## La6NbO12 (R-3, No. 148)
DFT-r2SCAN results
remark: may be too low, without LO-TO splitting
largest phonon frequency in the Brillouin zone: 676 1/cm

## IrTaO4 (I4_1md, No. 109)
DFT-r2SCAN results
remark: signs depend on the cell's orientation
piezoelectric charge coefficient d15: -5.6 pC/N
piezoelectric charge coefficient d31: -2.3 pC/N
piezoelectric charge coefficient d33: 6.1 pC/N

## Ge(SO4)2 (C2/c), holes
r²SCAN + SOC results
remark: The holes are so heavy that they may hop rather than move in bands, which the calculation assumes
Seebeck coefficient S at T = 900 K and doping concentration 1e+18 cm⁻³: 909 uV/K
Seebeck coefficient S at T = 900 K and doping concentration 1e+19 cm⁻³: 710 uV/K
Seebeck coefficient S at T = 900 K and doping concentration 1e+20 cm⁻³: 512 uV/K
Seebeck coefficient S at T = 900 K and doping concentration 1e+21 cm⁻³: 314 uV/K

## KZnBr3·2H2O (P2_1/c, No. 14)
DFT-r2SCAN results
wavenumber of the most intense infrared band: 3101 1/cm
absolute infrared intensity of the most intense band: 1141 km/mol
total infrared absorption intensity: 5875 km/mol
highest longitudinal-optic (LO) polar mode frequency: 3746 1/cm

## LiAsF6·3H2O (P63mc), electrons
r²SCAN + SOC results
Seebeck coefficient S at T = 300 K and doping concentration 1e+18 cm⁻³: -490 uV/K
Seebeck coefficient S at T = 300 K and doping concentration 1e+19 cm⁻³: -295 uV/K
Seebeck coefficient S at T = 300 K and doping concentration 1e+20 cm⁻³: -122 uV/K
Seebeck coefficient S at T = 300 K and doping concentration 1e+21 cm⁻³: -29 uV/K

## NiFeSe4 (P2_1/c, No. 14)
r²SCAN and PBEsol+U results
highest longitudinal-optic (LO) polar mode frequency: 295 1/cm

## CdGaSbTe (R3m)
DFT-r2SCAN results
Fröhlich polaron binding energy Ep (hole): 4 meV
large-polaron binding energy for electrons: 1 meV

## Cs2Hg3I8·H2O (Cm, No. 8)
r²SCAN+rVV10 and r²SCAN results
remark: signs depend on the cell's orientation
piezoelectric charge coefficient d31: 1.1 pC/N
piezoelectric charge coefficient d32: -4.6 pC/N
piezoelectric charge coefficient d33: 7.0 pC/N
piezoelectric charge coefficient d35: 0.6 pC/N

## SrZnNi(PO4)2 (P-1, No. 2), at 300 K
r²SCAN+U results
50% thermal conductivity accumulation frequency: 52 1/cm
90% thermal conductivity accumulation frequency: 137 1/cm

## ordered ZnSe0.2S0.8 (P3m1, No. 156)
DFT-r2SCAN results
maximum e33 over all directions: 0.15 C/m²
largest longitudinal piezoelectric charge coefficient: 1.7 pC/N
maximum piezoelectric strain constant in shear: 3.3 pC/N
absolute hydrostatic piezoelectric constant dh: 0.5 pC/N
highest longitudinal piezoelectric coefficient g: 21.8 mV m/N
maximum thickness-mode electromechanical coupling coefficient k_t²: 0.2 %

## La2H5 (I41/amd), electrons
HSE06 + SOC results
Seebeck coefficient S at T = 600 K and doping concentration 1e+18 cm⁻³: -7 uV/K
Seebeck coefficient S at T = 600 K and doping concentration 1e+19 cm⁻³: -7 uV/K
Seebeck coefficient S at T = 600 K and doping concentration 1e+20 cm⁻³: -8 uV/K
Seebeck coefficient S at T = 600 K and doping concentration 1e+21 cm⁻³: -12 uV/K

## indium(III) selenide (In2Se3) (I4_1md, No. 109)
r²SCAN+rVV10 and r²SCAN results
highest electromechanical coupling k² in the thickness-shear mode: 2.2 %
largest effective transverse piezoelectric coefficient of a clamped film: 0.18 C/m²
energy-harvesting figure of merit FOM_max: 0.51 GPa

## CsZn2(BO3)Cl2 (R32, No. 155), conduction electrons
HSE06 + SOC results
Seebeck coefficient S at T = 600 K and doping concentration 1e+18 cm⁻³: -488 uV/K
Seebeck coefficient S at T = 600 K and doping concentration 1e+19 cm⁻³: -293 uV/K
Seebeck coefficient S at T = 600 K and doping concentration 1e+20 cm⁻³: -120 uV/K

## SrZrN2 (R-3m)
r²SCAN + SOC results
remark: The undoped crystal's own electrons and holes change the coefficient by 10 μV/K or more up to 10¹⁸ per cm³ at 600 K and up to 10¹⁹ at 900 K, and the second set's often at heavier doping and lower temperature too. Those values, of which some even have their sign reversed, hang on the gap, and on giving electrons and holes the same relaxation time. r2SCAN usually makes a gap too narrow. HSE06 gives these bands a gap of 1.15 eV
ni at 300 K: 1.1e+14 cm^-3
ni at 600 K: 1.4e+17 cm^-3
ni at 900 K: 2.2e+18 cm^-3

## Nb3Sb2Te5 (I-43m, No. 217), valence-band holes
HSE06 + SOC results
maximum S²σ/τ at 300 K: 13 ×10¹⁰ W/(m K² s)
maximum S²σ/τ at 600 K: 31 ×10¹⁰ W/(m K² s)
maximum S²σ/τ at 900 K: 40 ×10¹⁰ W/(m K² s)

## BaRhTeO6 (P312, No. 149)
r²SCAN and HSE06 results
highest longitudinal-optic (LO) polar mode frequency: 690 1/cm